Computed values

compound & system & method & remark & result \\
\hline
SiO$_2$ on (1-100) 4H-SiC & Si atom (bonded to 3 O at 1.66 to 1.71 Å and 1 Si at 2.48 Å; 1.3 Å from the defect's centre; 5.4 Å into the amorphous SiO2 from the interface) at an O vacancy (charge 0; 5.4 Å into the amorphous SiO2 from the interface) in a stack & PBEsol ΔSCF on HSE06 geometries & atoms' shifts narrowly missed their lab check; one small model of the interface; the frozen core made Si's shifts 12% too large in test molecules; includes this model's interface dipole & E$_B$(Si 2p) − ⟨E$_B$⟩(Si 2p inside defect-free 4H-SiC) 2.38 eV; initial-state contribution to the Si 2p core-level shift relative to the mean line position inside defect-free 4H-SiC 1.38 eV; final-state contribution to the Si 2p core-level shift relative to the mean line inside defect-free 4H-SiC 1.00 eV \\
pseudomorphic Si0.5Ge0.5 on Si(001) & Si atom (bonded to 2 Si at 2.37 Å and 1 Ge at 2.56 Å; 2.0 Å from the defect's centre; 0.8 Å into the Si from the interface) at a Si vacancy (charge 0; 0.7 Å into the Si0.5Ge0.5 from the interface) in a stack & HSE06 ΔSCF & atoms' shifts narrowly missed their lab check; one small model of the interface; the frozen core made Si's shifts 12% too large in test molecules; includes this model's interface dipole & Si 2p binding energy minus its average over interior sites of the Si$_{0.5}$Ge$_{0.5}$ without the defect 0.18 eV \\